Within DFT-HSE06, SrSiO<sub>3</sub> in R-3 (remark: without LO-TO splitting) is found to have a highest Γ-point phonon frequency of 803 cm-1.
MgCd<sub>3</sub>SeTe<sub>3</sub> in Pmm2 was studied in OFR2, where its harmonic average of the effective mass of holes over crystal directions equals 0.271 m_e.
Within DFT (LDA), Zn<sub>3</sub>AuPd<sub>2</sub> in P4/mmm is found to have a formation energy per atom of -0.45 eV/atom.
Within PET-OMat-S (machine-learned potential), CdZn3SeTeS2 in Pmm2 is found to have a formation energy per atom of -0.64 eV/atom.
LaNb2Ru3 in P4/mmm was studied in DFT-r2SCAN, where its volume per atom equals 18.0 Å^3/atom.
HgCdS<sub>2</sub> in I-42d (+1.5% biaxial strain parallel to (100), zero out-of-plane strain) was studied in SevenNet-0+D3(BJ) (machine-learned potential), where its E<sub>strained</sub> − E<sub>unstrained</sub> equals 4.056 meV/atom and its mean in-plane normal stress in the tension-positive convention equals 1.605 GPa.
ZrInZn2 in I-4m2 was studied in HISS, where its minimum optical phonon frequency ω<sub>min</sub> at the Γ point (imaginary modes negative) equals 38.54 cm-1.
In<sub>2</sub>Zn<sub>2</sub>LuY<sub>3</sub> in P-4m2 was studied in DFT-r2SCAN, where its K<sub>0</sub> equals 66 GPa.